Within r²SCAN+rVV10, a surface Mo atom (bonded to O and 10 Mo, and to O of the adsorbate; 1.1 Å below the adsorbate-free surface's top heavy atom) beside intact adsorbed iPrOH on Mo(110) surface with a 1/2 ML (2×1) oxygen overlayer in threefold sites (θ = 0.89 nm⁻²) is found to have a Mo–O bond length of 2.06 Å, a smallest bond length d(Mo–Mo) of 2.59 Å, a longest Mo–Mo bond of 3.18 Å and a Mo–O(ads) bond length of 2.35 Å.